Q: What does DFT (LDA) give for ZnSnO3 (zinc tin trioxide) (space group R32)?
A: The m_h* (harmonic average over directions) is 1.615 m_0.

Q: What does DFT (r2SCAN) give for Ti3SrBa2O9 (space group Amm2) (under biaxial strain of -3% in the (010) plane)?
A: The m_h* (harmonic average over directions) is 1.181 m_0.

Task: estimate the rVV10 result for C12H6N2O2S2 (space group P21/c) (under 4 GPa) (remark: doubtful).
Answer: m_h* (harmonic average over directions) 7.127 m_0

Task: estimate the DFT-PBEsol result for SrAs2O6 (space group P-31m) (under 7.5 GPa).
Answer: m_h* (harmonic average over directions) 2.869 m_0

Q: What does DFT-PBEsol give for CuAgPb2S2F2 (space group P-4m2)?
A: The m_h* (harmonic average over directions) is 0.763 m_0 and the median energy of optical transitions is 4.171 eV.

Q: What does rVV10 give for C12H8O4S4 (space group C2221) (under biaxial strain of -1.2% in the (001) plane) (remark: doubtful)?
A: The m_h* (harmonic average over directions) is 9.313 m_0.

Task: estimate the hybrid DFT (HSE06) result for Rb2PdH6 (space group Fm-3m) (+0.5% biaxial strain in the (001) plane) (remark: doubtful).
Answer: m_h* (harmonic average over directions) 4.142 m_0

Q: What does DFT-PBEsol give for AlAuO2 (space group Pna21)?
A: The m_h* (harmonic average over directions) is 1.788 m_0.

Task: estimate the mBJ result for Ga7AlN8 (space group Cm) (at 2 GPa).
Answer: m_h* (harmonic average over directions) 0.602 m_0

Q: What does r2SCAN+D4 give for C6N6O3 (space group P21) (at 4 GPa) (remark: doubtful)?
A: The m_h* (harmonic average over directions) is 3.123 m_0.

Q: What does rev-vdW-DF2 give for BiS2 (bismuth disulfide) (space group C2/m) (+1.6% [001] uniaxial strain)?
A: The m_h* (harmonic average over directions) is 0.316 m_0, the energy relative to the unstrained structure is 0.715 meV atom⁻¹ and the σ_uniaxial (tensile > 0) is 0.649 GPa.

Q: What does DFT (r2SCAN) give for BeCdZn2TeSe3 (space group Pm)?
A: The m_h* (harmonic average over directions) is 0.374 m_0.

Task: estimate the DFT-PBEsol result for ZrAu3NaTe4 (space group P-42m) (under biaxial strain of -3.6% in the (100) plane).
Answer: m_h* (harmonic average over directions) 0.666 m_0, energy relative to the unstrained structure 16.44 meV atom⁻¹ and mean in-plane stress σ_∥ (positive = tensile) -2.496 GPa

Task: estimate the DFT (r2SCAN) result for BiAs3Se6 (space group P21/m) (-0.75% biaxial strain in the (001) plane).
Answer: m_h* (harmonic average over directions) 0.590 m_0, energy relative to the unstrained structure 0.524 meV atom⁻¹ and mean in-plane stress σ_∥ (positive = tensile) -0.406 GPa

Task: estimate the DFT (r2SCAN) result for Ta2YLaO8 (space group C2) ((001)-plane biaxial strain: +2%, cell clamped out of plane).
Answer: m_h* (harmonic average over directions) 1.886 m_0, energy relative to the unstrained structure 9.105 meV atom⁻¹ and mean in-plane stress σ_∥ (positive = tensile) 5.580 GPa

Q: What does optB88-vdW give for AlInO3 (space group R3c) (under biaxial strain of -0.5% in the (0001) plane)?
A: The m_h* (harmonic average over directions) is 2.479 m_0.

Task: estimate the DFT-PBEsol result for AgLiC2 (space group P-6m2).
Answer: m_h* (harmonic average over directions) 1.287 m_0, modulus of rigidity (Hill average) 20.06 GPa, isotropic Young's modulus in the Voigt–Reuss–Hill (VRH) scheme 52.39 GPa, c11 34.11 GPa and c12 21.05 GPa

Q: What does DFT-PBEsol give for Mo2ZnMgN4 (space group P-3m1)?
A: The m_h* (harmonic average over directions) is 0.658 m_0, the modulus of rigidity (Hill average) is 126.9 GPa, the isotropic Young's modulus in the Voigt–Reuss–Hill (VRH) scheme is 327.9 GPa, the c11 is 531.3 GPa and the c12 is 162.3 GPa.

Q: What does SCAN+rVV10 give for MgRaSbH (space group P3m1)?
A: The m_h* (harmonic average over directions) is 0.467 m_0.

Q: What does DFT (r2SCAN) give for NbAlPb2O6 (space group Fm-3m)?
A: The m_h* (harmonic average over directions) is 0.454 m_0, the modulus of rigidity (Hill average) is 99.56 GPa, the isotropic Young's modulus in the Voigt–Reuss–Hill (VRH) scheme is 254.2 GPa, the c11 is 294.7 GPa and the c12 is 137.1 GPa.

Task: estimate the EV93 result for C10H8BrN3O2 (space group P21/m) (under biaxial strain of +1% in the (001) plane) (remark: doubtful: the k-points may have missed a band edge, or a crossing of bands).
Answer: m_h* (harmonic average over directions) 6.225 m_0

Task: estimate the DFT-PBEsol result for Ca3In2O5Se (space group P4/mmm) (remark: doubtful).
Answer: m_h* (harmonic average over directions) 0.898 m_0

Q: What does DFT (r2SCAN) give for Ti3Ba4O10 (space group I4/mmm)?
A: The m_h* (harmonic average over directions) is 1.653 m_0.

Q: What does HSE06+D3(BJ) give for C8H22N2O20 (space group P-1) (remark: doubtful)?
A: The m_h* (harmonic average over directions) is 4.793 m_0.